Computed values

With WC, we obtain for TiCrNiAl (F-43m) (+2.4% uniaxial strain along [001]) a net moment of 0.39 μB/atom.
With PBEsol+DMFT, we obtain for N$_{4}$Nb$_{3}$Zr$_{3}$ (R32, #155) (in the unit cell of Zr$_{3}$Mo$_{3}$N$_{4}$) a largest lasting moment of a d shell in the paramagnet of 0.021 μB, a largest instantaneous moment of a d shell of 1.642 μB and a mass enhancement of the quasiparticles of 1.034.
Calculations on Ag$_{2}$Hg$_{2}$P$_{2}$S$_{5}$Se$_{3}$ (P1, #1) with DFT-PBEsol yield a longitudinal speed of sound in a polycrystal of 3.217 km/s, a transverse speed of sound in a polycrystal of 1.744 km/s and an elastic Debye temperature of 205.8 K.
Calculations on BBrCd$_{2}$ClO$_{3}$Tl (R3, #146) with DFT (r2SCAN) yield a hole mass (harmonic mean over directions) of 2.638 m_e.
Calculations on BrCl$_{3}$F$_{4}$Rb$_{2}$Sc$_{2}$ (I4mm, #107) with DFT (r2SCAN) yield a static permittivity of 7.0.
With SevenNet-0 (machine-learned potential), we obtain for CdCu$_{2}$Ru$_{2}$Zn$_{3}$ (Fmmm, #69) a volume of 14.2 Å³/atom.
With PET-MAD-S 1.6 (machine-learned potential), we obtain for ordered CdS$_{0.5}$Te$_{0.5}$ (P-4m2, #115) (+1.2% axial strain in the [100] direction) an energy relative to the unstrained cell of 0.437 meV/atom and a uniaxial stress, positive in tension of 0.411 GPa.
Calculations on CuInSn (P4/nmm, #129) with hybrid DFT (HSE06) (remark: doubtful: it includes the strain energy of another functional's geometry) yield an energy of formation of -0.01 eV/atom.
With DFT (r2SCAN), we obtain for CdLi$_{2}$S$_{3}$SiTe (Cm, #8) a mean electron mass of 0.26 m_e.
With DFT-PBEsol, we obtain for AlMgPtRu (F-43m, #216) a lowest optical phonon at the zone centre (negative if imaginary) of 171.3 cm⁻¹, an electron-phonon coupling constant λ of 0.115 and an electrons' mean free path at 300 K of 33.04 nm.
With revTPSS, we obtain for CaScSe$_{2}$ (P4/mmm, #123) (in the unit cell of CaYSe$_{2}$) a density of states within about 0.2 eV of the Fermi level of 0.473 states/eV per atom and a mean Fermi velocity of 5.080 10⁵ m/s.
With DFT-PBEsol, we obtain for ordered MgSe$_{0.5}$Te$_{0.5}$ (P4/mmm, #123) a shear modulus (Hill average) of 37.11 GPa, a Young's modulus (Hill average) of 91.18 GPa, an elastic constant C11 of 105.4 GPa, an elastic constant C12 of 33.55 GPa and an elastic constant C13 of 28.47 GPa.